Formula	Space group	Case	Functional	Remark	Result
bare Al(111)	-	ordered monolayer of the alcohol C8H18O (R-OH → RO* + ½ H2, R = octyl)	BEEF-vdW on rev-vdW-DF2 geometries	not checked against measurements; a thicker slab binds a little more weakly; a small difference, which magnifies errors	reaction energy per added molecule (on going from 3.63 to 4.15 per nm², negative if favourable) -0.1 eV; reaction energy per added molecule (on going from 4.15 to 4.84 per nm², negative if favourable) -1.0 eV
monoclinic (P21/c) HfO2 with La on 6.25% of the cation sites and compensating vacancies on 1.56% of the O sites, with the dopants filling adjacent cation planes in turn, normal to the polar phase's b axis	-	stress-free, Hf30La2O63 cell	r2SCAN meta-GGA	-	mean static permittivity (at fixed strain) 18.6; lowest principal static permittivity (at fixed strain) 15.7; middle principal static permittivity (at fixed strain) 19.6; highest principal static permittivity (at fixed strain) 20.6
RuSi	Pm-3m	Pd migration by the vacancy mechanism, on Si's site, paired with a vacancy of Si, rich limits set by the pure elements or spontaneous vacancies, ignoring other compounds	RPBE on r2SCAN geometries	the same calculation in r2SCAN missed its lab check; may not be converged with the cell's size; diffusion in real samples may be far faster	activation energy of diffusion with equilibrium vacancies (Ru-rich) 2.88 eV; activation energy of diffusion with equilibrium vacancies (Si-rich) 3.35 eV
Cl-terminated Si(100)-(2×1) (one Cl per dimer atom)	-	surface Si atom (bonded to 3 Si, and to C of the adsorbate; 1.8 Å below the adsorbate-free surface's top heavy atom) beside reacted AlHMe2 (split into CH4AlCl (with Cl from the slab, on Cl) and CH3 (on Si)), adsorbed at an areal density of 0.85/nm²	r2SCAN ΔSCF on r2SCAN+rVV10 geometries	its lab check passed, but had no case like this; other products may be lower	core-level Si 2p3/2 binding energy (from the vacuum level of the adsorbate-free surface, calibrated to one measured line) 105.21 eV; core-level Si 2p3/2 binding-energy shift (relative to the substrate's own line) 0.29 eV; initial-state part of the Si 2p3/2 shift (relative to the substrate's own line) 0.06 eV; final-state (screening) part of the Si 2p3/2 shift (relative to the substrate's own line) 0.23 eV
zinc-blende GaP	-	Zn–H complex (Zn_Ga–Hᵢ), most stable geometry for each charge state	DD-r2SCAN	the pair may not be bound; not checked against measurements	relaxation volume (charge -2, Fermi level at the valence band top) 3.0 Å³; relaxation volume (charge -2, Fermi level at the conduction band bottom) 8.8 Å³; slope of the formation energy with tensile biaxial strain in the (001) plane (charge -2, Fermi level at the valence band top, minimum over orientations) -22 meV/%; slope of the formation energy with tensile biaxial strain in the (001) plane (charge -2, Fermi level at the valence band top, maximum over orientations) -18 meV/%; slope of the formation energy with tensile strain under uniaxial stress along [110] (charge -2, Fermi level at the valence band top, minimum over orientations) -16 meV/%; slope of the formation energy with tensile strain under uniaxial stress along [110] (charge -2, Fermi level at the valence band top, maximum over orientations) -2 meV/%
Rh	Fm-3m	Ru-O pair (Ru on Rh's site and interstitial O), 108-site supercell	RPBE on rescaled r2SCAN geometries	not checked against measurements	binding energy (of the most stable configuration found, positive if they attract) 0.138 eV
(CH₃)₂NNH₂* → CH₃N(CH₂)NH₂* + H* on Mo(110) precovered with 10.7 O/nm²	-	surface cell area 1.12 nm²	harmonic transition-state theory on rev-vdW-DF2	this method missed its lab check on clean surfaces' barriers; the layer rearranges into a higher form than its reference, and a lower one may exist; the layer has a lower arrangement that the search missed; the barrier may be too high, as the path starts above the reactants' lowest state; may be too fast, as any rise to the separated fragments isn't counted	log10 of the forward rate constant in s⁻¹ (200 °C) -2.7; log10 of the forward rate constant in s⁻¹ (300 °C) 0.0; log10 of the forward rate constant in s⁻¹ (400 °C) 1.9
substrate-free Hf₀.₅Zr₀.₅O₂ film 2 cation layers thick, cut parallel to the (001) plane of the tetragonal P42/nmc crystal	-	2 H₂O adsorbed on each side of the slab per 26 Å² cell, Hf and Zr on alternating planes, indexed to a 3.6 × 3.6 × 5.2 Å bulk cell	r2SCAN+rVV10	not checked against measurements; it may have no barrier to the lower form; sensitive to the arrangement of H; only metastable; the k-mesh can miss a band edge	electron affinity (from the bulk band edge, face with the higher vacuum level) 1.16 eV; electron affinity (from the bulk band edge, face with the lower vacuum level) 0.66 eV
Si on Ga's site with added H near the interface of Al2SiO5 on GaN(0001)	-	depth 3.5 Å in the GaN, Ga-polar (0001) face against Al₂SiO₅, interface 1	HSE06 hybrid DFT	one site in one model; not checked against measurements	binding energy (positive if bound) relative to interstitial H 5.1 Å into the GaN (Fermi level at the CBM of GaN) 0.55 eV
the aqueous cleavage of the Si-Cl bond of Si(SiH3)3-Cl (a cluster model of silicon after a halogen's etch) by F⁻	-	4 further explicit waters, etchant at 1 mol/L, associative path	ωB97M-V/C-PCM//B3LYP-D4	this method missed its lab check; no saddle was found, so a constrained structure stands in for it	Gibbs energy of the second transition state relative to the separated reactants (Si-Cl breaks, 25 °C) -36.1 kJ/mol
fluorinated wurtzite ZnO(10-10), with 11.9 F per nm²	-	surface Zn atom (bonded to F and 2 O, and to Cl of the adsorbate; 1.0 Å below the adsorbate-free surface's top heavy atom) beside reacted BCl3 (split into BCl2 (on O) and Cl (on Zn)), coverage 0.75 per nm²	HSE06 ΔSCF on r2SCAN+rVV10 geometries	its lab check passed, but had no case like this; the surface is metastable, as it has a lower form; its calibration, in a metal, may not carry over; other products may be lower	core-level Zn 2p3/2 binding energy (from the vacuum level of the adsorbate-free surface, calibrated to one measured line) 1029.01 eV
reactant complex of the gas-phase protolysis Co(Me-amd)2 + N2H4 → Co(Me-amd)(NH2NH) + HMe-amd	-	quartet; HMe-amd: N,N'-dimethylacetamidine, Me-amd: N,N'-dimethylacetamidinate	PBE0-D3(BJ)//ωB97X-D3(BJ)	not checked against measurements	enthalpy at 298 K relative to the separated reactants -53.9 kJ/mol
V_O+2H complex in a-InGaZnO (In:Ga:Zn = 3:1:2)	-	avg. over sites	HSE06 + transition-state theory with r2SCAN prefactors	a learned potential made the glass; not checked against measurements; in r2SCAN it would probably ionise first at some sites; a larger cell would probably lower r2SCAN's barrier at some sites	log10 of the lowest-barrier hop's rate per second (charge 0, from two H on metals to one H on metal and a hydroxyl, at 100 °C) -1.9; log10 of the lowest-barrier hop's rate per second (charge 0, from two H on metals to one H on metal and a hydroxyl, at 250 °C) 2.3
amorphous phase of La₂Si₂O₇	-	reaction La-O + NH3 → La-NH2 + H-O of one molecule with one La-O bond, one typical site: 2.43 Å bond, attacked La with 8 O neighbors, leaving O with 1 Si and 2 La neighbors, angles to the bond 108° and 157°	PBE0-D3(BJ) on r2SCAN+rVV10 geometries	barely checked against measurements; a learned potential made the glass; other bonds change too; probably about 0.2 eV too low, to judge by coupled cluster on molecules; the search is unsure in glasses with a metal; includes a lasting rearrangement of the glass; a higher saddle may lie on the way	transition-state energy (relative to the free gas and the empty glass) 1.37 eV
Pt deposition on an Pt(111) substrate by thermal ALD with sequential exposures to Pt(CH₂CHCH₂)₂ and then NH₃	-	doses: 10 Pa for 2 s then 100 Pa for 10 s, with 5 s purges	a mean-field microkinetic model on optB88-vdW//rev-vdW-DF2 (worse than guessing on published processes)	this model missed its lab check; the precursor already loosens a ligand as it lands; the model has no sink for the precursor's carbon, so any that stays limits growth; unlimited, CVD-like growth from an endless supply of gas, with solid C favoured	net Pt growth per cycle (100 °C) 92 atoms/nm²; net Pt growth per cycle (200 °C) 9000 atoms/nm²; net Pt growth per cycle (300 °C) 13 atoms/nm²; net Pt growth per cycle (400 °C) 78 atoms/nm²
GaAs	F4̄3m	Ni_Ga at the As core of the 90° Shockley partial dislocation, Burgers vector 1/6⟨112⟩, line along ⟨110⟩, glide plane (111), core structure: glide set, with the double-period reconstruction, one defect per 16.0 Å of line	r2SCAN meta-GGA	this method missed its lab check in Si; includes the potential of a charged line, which depends on the cell	binding energy to the dislocation (positive if they attract, Fermi level at mid-gap, charge -2 at the core and -1 in the bulk) 0.90 eV; binding energy to the dislocation (positive if they attract, charge -1) 0.86 eV
monoclinic HfO2	P21/c	Si on Hf's site next to Y on Hf's site, charge 0, spin 1/2, about C1 symmetry, nucleus: Y with 7 O at 2.14 to 2.77 Å, part of the defect, 4.58 Å from the atom with the most spin	r2SCAN on HSE06 geometries	a lower, rearranged state exists	net spin on the atom (in its Voronoi cell) 0.004 electrons
amorphous In-Zn-O with In:Zn = 5:1	-	O atom (bonded to 4 In; 2.96 Å from the defect) at interstitial H (charge -1; as H on metal; nearest metals In at 1.9 Å, In at 2.0 Å, In at 2.9 Å, In at 3.1 Å and In at 3.3 Å)	r2SCAN meta-GGA	such values missed their lab check; a learned potential made the glass; usually not the lowest form at this charge; includes a lasting rearrangement of the glass; the sign means little, as η is near 1	quadrupole coupling C_Q of ¹⁷O -1.41 MHz; field-gradient asymmetry η 0.92
amorphous Ga-Zn oxide (Ga:Zn = 1:5)	-	Zn atom (bonded to 4 O; 3.96 Å from the defect) at an O vacancy holding two H (charge +2; as one H on metal and a hydroxyl; the missing O was bonded to 1 Ga and 3 Zn; nearest metals Ga at 1.8 Å, Zn at 1.9 Å, Zn at 2.5 Å, Ga at 3.2 Å and Zn at 3.2 Å)	LAK on r2SCAN geometries	such values missed their lab check; a learned potential made the glass	quadrupole coupling C_Q of ⁶⁷Zn 22.4 MHz
reaction IrF6* + Al* → IrF5* + AlF* on Al/Ir-terminated IrAl(110) precovered with 3.9 Al per nm²	-	surface cell area 1.02 nm²	harmonic transition-state theory on r2SCAN+rVV10//rev-vdW-DF2	the same calculation in rev-vdW-DF2 missed its lab check on clean surfaces' barriers; an adsorbed state may be short-lived; it may split as it lands; the saddle is mainly another motion than the bond's breaking; may be too fast, as any rise to the separated fragments isn't counted; further bonds break past the saddle	log10 of the forward rate constant in s⁻¹ (200 °C, per site at unit coverages) 8.2; log10 of the forward rate constant in s⁻¹ (300 °C, per site at unit coverages) 9.0; log10 of the forward rate constant in s⁻¹ (400 °C, per site at unit coverages) 9.6
Si dangling bond (three O back bonds) near the interface of SiO₂ with the polar faces of 4H-SiC	-	4.6 Å into the amorphous SiO2 from interface 1, the Si face, (0001), of 4H-SiC against SiO2, total charge 0, reaction: Si• + H2S → Si-SH + H	HSE06 hybrid DFT	one path at one site in one model; an end point may not be fully relaxed; not checked against measurements	reverse barrier 0.09 eV
the reaction Si3H8* → SiH3SiH2* + SiH3* on Ni/Si-terminated NiSi(111) precovered with 1.9 Me-amd per nm²	-	1.54 nm² cell, Me-amd: N,N'-dimethylacetamidinate	optB88-vdW//rev-vdW-DF2	the same calculation in rev-vdW-DF2 missed its lab check on clean surfaces' barriers; the layer rearranges into a higher form than its reference, and a lower one may exist; an adsorbed state may be short-lived; it may split as it lands; the search may have missed a lower arrangement of the layer; the barrier may be far too high, as the top wasn't joined to the reactant; no saddle, as the path falls straight to the products	energy of the proposed path's top above the adsorbed reactant 0.58 eV
interstitial H in the near-interface region of the Si₃N₄/GaN(11̄00) system	-	on the a-Si₃N₄ side, 1.3 Å from interface 2, bonds: 1 N at charge +1, 1 Si at charge -1	HISS	one site in one model; shallow levels aren't counted; its depth differs with its charge	stable charge across the gap of GaN 1 e
amorphous Y2Si2O7	-	one Kr atom, at one cell's bottleneck, in a ring of 2 Y, 5 Si and 7 O atoms, centred 1.41 Å from the nearest atom of the undisturbed glass, closest contact Kr to O 2.57 Å	rev-vdW-DF2 on r2SCAN+rVV10 geometries	not checked against measurements; a learned potential made the glass; bonds of the glass change; a lower path may be missing	barrier to permeation (highest point of the easiest path through the glass, relative to the free gas) 4.04 eV; barrier to diffusion (highest point of the easiest path through the glass, relative to the lowest site) 3.10 eV